* triiron aluminide in Fm-3m, #225, at 12 GPa: DFT (PBE) electronic density of states near the Fermi level (within about 0.2 eV) 0.857 states/eV per atom, ⟨vF⟩ 2.452 10⁵ m/s, spin polarization P close to the Fermi level -31.72 %, largest local spin magnetic moment μ_spin 2.273 Bohr magnetons; vs measured: Fe3Al (D03, Fm-3m) at ambient pressure: ordered moment 2.14 μB (for Fe, the other Fe site, not Fe1)
* CdMgGe2O6 in Pmn21, #31: PET-OMAD-S (machine-learned potential) lowest Γ-point phonon frequency excluding acoustic modes (imaginary reported as negative) 107.5 cm-1